According to optB88-vdW//rev-vdW-DF2, the reaction PF* → F* + P* on Al-terminated RuAl(100) (remark: not checked against measurements) has a ΔE_rxn (species adsorbed separately) of -2.29 eV.
At the HSE06 on r2SCAN geometries level, an O atom (bonded to 2 In, 1 Ga and 1 Zn; 3.37 Å from the defect) at an O vacancy (charge 0; the missing O was bonded to 4 In; nearest metals In at 1.9 Å, In at 2.2 Å, In at 2.6 Å, In at 2.7 Å and Zn at 3.2 Å) in amorphous In-Ga-Zn oxide (In:Ga:Zn = 2:1:1) (remark: such values missed their lab check; a learned potential made the glass) shows a C_Q (e²qQ/h) of ¹⁷O of 2.87 MHz.
According to r2SCAN on HSE06 geometries, P on Al's site in wurtzite AlN (P63mc) (charge -3, spin 1/2, about C1 symmetry, nucleus: P with 1 N at 1.81 Å and 3 Al at 2.43 to 2.55 Å, part of the defect and with the most spin) (remark: this charge is never the stable one; the isotropic part lacks core polarization) has an isotropic ³¹P hyperfine coupling constant of 472 MHz and a dipolar ³¹P hyperfine coupling T (A∥ = A_iso + 2T) of 209 MHz.
According to r2SCAN+rVV10, one Kr atom in hydrogenated amorphous silicon carbonitride (SiCN:H) with 39% H (modelled as Si36N22C28H54) (at one cell's bottleneck, centred 1.34 Å from the nearest atom of the undisturbed glass, closest contact Kr to H 2.40 Å, at the transition state) (remark: the glass is a bond-switching model) has a highest harmonic eigenfrequency of the guest with the glass immobilised of 180 cm-1 and a 2nd highest harmonic frequency of the guest (host atoms fixed) of 140 cm-1.
At the LC-ωPBE-D3(BJ)/SMD//B3LYP-D4 with no outer waters level, the aqueous equilibrium [Ga(NO3)(H2O)5]²⁺ + NO3⁻ ⇌ [Ga(NO3)2(H2O)4]⁺ + H2O (ligand, in any protonation state: nitrate) (remark: the same calculation in ωB97M-V/SMD missed its lab check; the method's mean absolute error on like measurements is 8.8 log units) shows a log10 K_assoc at T = 25 °C of 1.2.
At the PBE0-D3(BJ) level, the gas-phase reaction CH2 → CH + H shows a C-H bond length to the leaving ligand in the reactant of 1.078 Å, a Σ(Wiberg-Mayer bond orders) to the leaving ligand of 0.95, a relaxed force constant (1/compliance constant) of the scissile bond of 582 N/m, a q_Bader(leaving ligand) in the reactant of 0.09 e and a De (frozen fragment geometries) of 466 kJ mol⁻¹.
According to r2SCAN+rVV10, a freestanding HfO₂ membrane with (011) faces and 8 cation layers, derived from the polar oIII polymorph (Pca2_1) (polar c axis, coverage of 1 H₂O per 37 Å² on each face) (remark: not checked against measurements; sensitive to the arrangement of H; the k-mesh can miss a band edge) has an ionization energy at the positive polar face of 4.95 eV, an ionization potential of the negatively polarized surface of 7.34 eV, an electron affinity E_vac − EC on the side with positive bound polarization charge of 1.81 eV, a P− surface electron affinity of 4.20 eV and a theoretical E_gap (counting any surface states) of 3.1 eV.
At the PBEsol ΔSCF on r2SCAN+rVV10 geometries level, a Mg atom (in C5H5Mg; bonded to 5 C, and to 2 O of the surface) of the adsorbed product of the step O-H* + MgCp2 → O-Mg(C5H5)* + CpH on α-cristobalite SiO2(101) with 4.9 single silanols per nm² (coverage 0.61 per nm²) (remark: not checked against measurements; the product may have lower forms) shows a core-level Mg 2p3/2 binding-energy shift (relative to Mg bonded to 10 C in gaseous MgCp2) of -0.19 eV.
At the hybrid DFT (HSE06) level, the vacancy–vacancy complex (V_Ge–V_Si) in zinc-blende SiGe (an ordered alloy, charge -1, spin 1/2, about C1 symmetry, nucleus: Si with 3 Ge at 2.41 to 2.50 Å, 4.42 Å from the atom with the most spin) (remark: the ground state is unsure; sensitive to the k-mesh; rough, as it's sensitive to the k-mesh; the isotropic part lacks core polarization) shows a Si-29 contact hyperfine constant of -89.6 MHz and an axial component b of the ²⁹Si hyperfine tensor (A∥ = a + 2b) of -4.85 MHz.
According to DFT (r2SCAN), a Ga atom (neighbours O at 1.80, 1.82 and 1.83 Å; nearest metal Zn at 3.11 Å; 1.75 Å from the defect) with the most spin in its sphere at an O vacancy (charge +1; the missing O was bonded to 1 In, 1 Ga and 2 Zn; nearest metals Ga at 1.8 Å, Zn at 2.1 Å, In at 2.3 Å, Zn at 2.7 Å and Ga at 3.5 Å) in InGaZnO₄ quenched into the amorphous state at 270 K ps⁻¹ (remark: not checked against measurements; a learned potential made the glass; it may ionize in a larger cell; this method's Ga and In couplings were 30 to 70% too small in two measured radicals; the isotropic part lacks core polarization; this form is never the stable one in HSE06) has a ⁶⁹Ga Fermi-contact hyperfine constant of 1016 MHz, a gallium-69 principal hyperfine value of least magnitude of 970 MHz, a ⁶⁹Ga hyperfine tensor eigenvalue of second-largest magnitude of 971 MHz and a largest-magnitude principal value of the ⁶⁹Ga hyperfine tensor of 1108 MHz.
According to ωB97M-V//ωB97X-D3(BJ), MoOCl₄ + NH₃ → Mo(NH₂)(OH)Cl₄ (addition, gas phase) (remark: not checked against measurements) has an activation enthalpy ΔH‡ at 298 K for the singlet pathway from isolated reactants of 154.1 kJ mol⁻¹.
At the scalar-relativistic Hartree-Fock level, an isolated neutral Na–K atom pair (most stable electronic state found, E = 0 for the dissociated atoms) (remark: not checked against measurements) shows a two-body interaction energy at 0.4 Å separation of 1013.4 eV, a two-body interaction energy at 0.45 Å separation of 756.7 eV, a two-body interaction energy at 0.5 Å separation of 558.9 eV, a two-body interaction energy at 0.6 Å separation of 316.8 eV, a two-body interaction energy at 0.7 Å separation of 193.2 eV and a two-body interaction energy at 0.8 Å separation of 126.3 eV.
According to r2SCAN+rVV10, the ligand transfer F* + SiHCl(CH3)2 → Cl* + SiHF(CH3)2, which hands Cl to a top Ga atom (originally bonded to 3 F and 2 O) on fluorinated β-Ga2O3(010), with 11.6 F per nm² (1.37 nm² cell) (remark: this method missed its lab check on barriers; the surface is metastable, as it has a lower form) has an activation energy from the adsorbed state of 0.54 eV, an ETS relative to the separated reactants of -0.54 eV and a reverse barrier from the adsorbed products of 0.09 eV.
At the DFT (PBEsol) level, zinc blende AlN with B on 12.5% of the cation sites (stress-free, one quasi-random Al42B6N48 cell) (remark: not checked against measurements) shows an energy difference from the wurtzite phase, E − E_wurtzite of 36.5 meV per formula unit.
At the DFT (r2SCAN) level, YCuP₂ (P4/nmm, No. 129) (at the r2SCAN equilibrium geometry) shows a vF (Fermi-surface average) of 10.7 ×10⁵ m/s.
At the rev-vdW-DF2 level, Nb(OEt)5 adsorbed on bare Cu(111) (coverage 0.67 per nm², intact) shows a d_min(Nb_ads-Cu_surf) of 3.03 Å.
According to ωB97M-V//ωB97X-D3(BJ), gaseous MoCl(NCMe) (name: (acetonitrile)chloromolybdenum) (remark: a ground state's spin is unsure) has a Mo 4d contribution to the orbital from which the electron is removed in vertical ionisation of 49 %, a Mo 5s contribution to the orbital from which the electron is removed in vertical ionisation of 44 % and an rms radius of the hole orbital for vertical ionization of 1.6 Å.
According to r2SCAN with semicore states, an O atom (bonded to 3 Ga at 1.84 to 2.24 Å) in amorphous In-Ga oxide (In:Ga = 1:5) (defect-free, quenched sample 2) (remark: such values missed their lab check; a learned potential made the glass) has a C_Q (e²qQ/h) of ¹⁷O of 4.98 MHz.
According to DFT (LDA), perovskite SrTiO3 with 1 Ti for Sr and 1 Sr vacancy in 8 formula units (lowest arrangement found, stress-free, space group Pm, pseudocubic axes a ≤ b ≤ c, single domain at 0 K and fixed strain) (remark: the same calculation in r2SCAN+rVV10 missed its lab check; functionals give different space groups; the cell is polar, so this may be a frozen ferroelectric's response; omits the quantum motion that keeps real SrTiO3 non-polar) has a secant permittivity along a between ±1 MV/cm of 81.5, a ΔPa at E = 1 MV/cm of 7.13 μC cm⁻² and an ESD at 1 MV/cm along a of 2.85 J/cm³.
At the DFT (r2SCAN) level, β-Ga2O3 (C2/m) with Sb on 1.67% of the Ga sites (6.3×10²⁰ cm⁻³) (periodic array of neutral dopants, site beside 6 O, at the undoped r2SCAN lattice, site symmetry m, no spin-orbit coupling) (remark: not checked against measurements; another form is close in energy, and other methods may prefer it) shows a theoretical mean energy of the Sb s level in the gap (above the valence band edge) of 2.23 eV, a theoretical bottom of the Sb s level in the gap (above the valence band edge) of 2.10 eV, a theoretical top of the Sb s level in the gap (above the valence band edge) of 2.26 eV, a filling of the Sb s level in the gap of 100 % and a share on Sb of the Sb s level in the gap of 34 %.
According to DFT (LDA), a 5-layer stack of BN in Ab Bc Ab Bc Ab stacking (sites lettered from the bottom, anions in capitals) (remark: not checked against measurements) has a theoretical E_gap of 4.2 eV.
At the optB88-vdW on rev-vdW-DF2 geometries level, an ordered monolayer of the thiol C12H26S (R-SH → RS* + H*, R = dodecyl, H* on a surface anion) on bare rutile SnO2(110) (3.11 molecules per nm², 2 per cell) (remark: not checked against measurements; sensitive to the slab's thickness) shows a monolayer formation energy per molecule from the uncoated substrate and the vapor (negative values favorable) of -3.16 eV.
At the r2SCAN+rVV10 level, one NH3 molecule in porous low-k organosilicate glass (SiCOH) with two methyl groups per three Si atoms (simulated as Si₂₇C₁₈O₄₅H₅₄) (at rest in the deepest energy well of a single cell, centered 2.67 Å from the closest atom of the undisturbed matrix, with a closest H–H contact of 2.64 Å) (remark: the glass is a bond-switching model) shows an ω_harm of the guest (7th highest mode, fixed host) of 230 cm-1, an ω_harm of the guest (8th highest mode, fixed host) of 220 cm-1, an ω_harm of the guest (9th highest mode, fixed host) of 180 cm-1, an ω_harm of the guest (10th highest mode, fixed host) of 110 cm-1 and an ω_harm of the guest (11th highest mode, fixed host) of 70 cm-1.
At the DFT (PBEsol) level, an anatase TiO₂ supercell of 8 formula units with 1 Er substituting for Ti and 1 F for O (lowest-energy configuration found, zero stress) (remark: the same calculation in r2SCAN+rVV10 missed its lab check; these methods wrongly put other TiO2 phases below rutile) shows a relative phase energy E − E(rutile) of -72.8 meV per formula unit.
At the HSE06 on r2SCAN geometries level, an O atom (bonded to 3 In; 2.99 Å from the defect) at interstitial H (charge -1; as a hydroxyl; nearest metals In at 2.6 Å, In at 2.6 Å, In at 2.8 Å, In at 2.9 Å and In at 3.0 Å) in a-In–Ga–Zn–O with cation ratio In:Ga:Zn = 10:1:1 (remark: such values missed their lab check; a learned potential made the glass; it may ionize in a larger cell; metals trap two of the electrons, and in HSE06 such forms are almost never as stable as charge +1; includes a lasting rearrangement of the glass) shows a C_Q (e²qQ/h) of ¹⁷O of 4.38 MHz.
According to RPBE + transition-state theory with r2SCAN vibrations, NbSi₂ (P6₂22, No. 180) (stoichiometric compound) (remark: the same calculation in r2SCAN missed its lab check on diffusion in compounds; a lower path may exist) has a diffusion activation energy Q of Si in the c direction at 300 °C (net atomic transport, not tracer) of 2.98 eV, a base-10 logarithm of the net-transport diffusion coefficient of silicon along [001], as distinct from its tracer value, in cm²/s at 100 °C of -41.3, a base-10 logarithm of the net-transport diffusion coefficient of silicon along [001], as distinct from its tracer value, in cm²/s at 300 °C of -27.3 and a base-10 logarithm of the net-transport diffusion coefficient of silicon along [001], as distinct from its tracer value, in cm²/s at 400 °C of -23.4.
At the transition-state theory on r2SCAN+rVV10 level, the reaction SiH3CH3(g) → SiH3* + CH3* (dissociative adsorption) at the two atoms of one dimer (bare Si and bare Si) on otherwise H-covered Si(001)-2×1 (2.36 nm² cell) (remark: this method missed its lab check on barriers) shows a log10 of the reaction rate per free site in s⁻¹ from the gas at 1 Torr and 400 °C of -4.2, a log10 of the reaction rate per free site in s⁻¹ from the gas at 1 Torr and 600 °C of -2.7, a log10 of the reaction rate per free site in s⁻¹ from the gas at 1 Torr and 800 °C of -1.7, a log10 of the reaction rate per free site in s⁻¹ from the gas at 1 Torr and 1000 °C of -1.0, a log10 k_ads→TS (k in s⁻¹) at 400 °C of 3.3 and a log10 k_ads→TS (k in s⁻¹) at 600 °C of 5.4.
At the DD-PBE0 on HSE06 geometries level, the vacancy–vacancy complex (V_N–V_Si) in β-Si₃N₄ (charge +1, spin 1, on the N site with 3 Si at a mean 1.73 Å, about C1 symmetry, nucleus: Si with 4 N at 1.69 to 1.74 Å, 1.69 Å from the atom with the most spin) (remark: the isotropic part lacks core polarization) shows a Si-29 contact hyperfine constant of 12.3 MHz and an axial component b of the ²⁹Si hyperfine tensor (A∥ = a + 2b) of -1.39 MHz.
According to DFT (r2SCAN), the 4H polytype of SiC (P6₃mc) in which gallium occupies 0.781% of the silicon sites (3.8×10²⁰ dopants per cm³) (charge-neutral periodic doping, hexagonal site bonded to 4 carbon atoms, cell fixed to the undoped r2SCAN lattice, dopant site symmetry 3m, no spin-orbit interaction) (remark: not checked against measurements; another form is close in energy, and other methods may prefer it; one dopant per cell can't show mixed charge states) has a number of free holes per dopant atom of 1.
According to DFT (r2SCAN), the contact between (111)-oriented fcc Cu and (0001)-oriented hcp Ru (stacking from bottom to top, 13:12 coincidence cell, strain ≤ 1.4%, close-packed rows rotated by 16° from one crystal to the next) (remark: an idealized interface) has a net Bader charge per unit area of the lower Cu of 0.2 e/nm² and a Bader charge transfer per unit area, top Ru (positive when this Ru donates electrons) of -0.2 e/nm².
At the transition-state theory on optB88-vdW//r2SCAN+rVV10 level, bis(tert-butylimido)bis(dimethylamido)molybdenum adsorbed on a full inhibitor layer of butylphosphonic acid (bound by BuPO3H2 + OH* → PC4H10O3* + H2O; 5.4 per nm²) on amorphous Al2O3 with 7.2 OH per nm² (1.11 nm² cell) (remark: not checked against measurements; crowded by its periodic images; one patch of a glass that a learned potential made; the reference layer relaxed to a lower form; the slab has a lower form; with estimated vibrations) shows a log10 k_des (k_des in s⁻¹) for desorption of the intact molecule at 150 °C of 7.5, a log10 k_des (k_des in s⁻¹) for desorption of the intact molecule at 250 °C of 9.8 and a log10 k_des (k_des in s⁻¹) for desorption of the intact molecule at 350 °C of 11.4.
According to DD-RSH-CAM, Zr-site Pd in ZrO₂ (P4₂/nmc, No. 137) has a Pd–O nearest-neighbour bond length for charge -4 of 2.01 Å and an off-center distance of the Pd dopant, charge state -4 of 1.15 Å.